Calculated properties

formula & space group & system & functional & remark & result & measured \\
\hline
orthorhombic HfCoP (hafnium cobalt phosphide) & Pnma & - & HSE & - & calculated gap between filled and empty levels 0.000 eV & - \\
tetragonal Ti4CoGe3 (titanium cobalt germanide) & I4/mcm & (101) face, slab thickness = 4.4 Å & r2SCAN+rVV10 & - & work function 4.3 eV & - \\
triclinic BaBiO3 (barium bismuthate) & P-1 & Sb_Bi (site 2 of 2), 1-in-6 replacement & HSE03 & - & density of states within about 0.4 eV of the Fermi level 0.003 states/eV per atom & - \\
tetragonal BaRuRhP2 (barium ruthenium rhodium phosphide) & I-4m2 & (100) face, slab thickness = 7.9 Å & TASK & - & density of states within about 0.2 eV of the Fermi level 0.507 states/eV per atom & - \\
hexagonal ZrMoN2 (zirconium molybdenum nitride) & P-6m2 & P_N (next to 3 Mo and 2 Zr), 1-in-16 replacement & GGA-PBEsol & - & density of states within about 0.4 eV of the Fermi level 0.453 states/eV per atom & - \\
hexagonal Ni3Fe intermetallic & P63/mmc & - & r²SCAN & - & density of states within about 0.4 eV of the Fermi level 0.634 states/eV per atom; spin polarisation near the Fermi level -59.45 %; largest spin moment on one atom 3.192 μB & Ni3Fe (phase not stated): ordered moment 2.91 μB (for Fe) \\
tetragonal YZrAs (yttrium zirconium arsenide) & I4/mmm & neutral As_Y, 30-atom supercell, elemental reference states & HSE & doubtful: it includes the strain energy of another functional's geometry & formation energy 2.6 eV & - \\
fluorite-type radium fluoride(110) & - & slab thickness = 9.0 Å & HSEsol & - & electron affinity 0.7 eV & - \\
WTiO4 & Pmc21 & (110) surface, 3.6 Å film & LDA & - & electron affinity 4.9 eV & - \\
tetragonal Ir2ZnGa intermetallic & P4/mmm & neutral V_Ga, 32-atom supercell, elemental reference states & HSE & doubtful: it includes the strain energy of another functional's geometry & formation energy 3.8 eV & - \\
Pb4SSe3 & P4/mmm & Cl substituting for Se (site 2 of 2), 1 in 12 & r²SCAN & - & calculated widest gap near the Fermi level 0.417 eV; calculated gap between filled and empty levels 0.000 eV & - \\
triclinic La13Zn2 intermetallic & P-1 & Au_Zn, 1-in-4 replacement & SevenNet-0 (machine-learned potential) & - & substitution energy -1.0 eV & - \\